Calculated properties

compound & space group & system & method & calculated E$_{gap}$ [eV] \\
\hline
C$_4$H$_8$N$_{10}$O$_8$ & #2 & at p = 1 GPa & SOGGA & 2.60 \\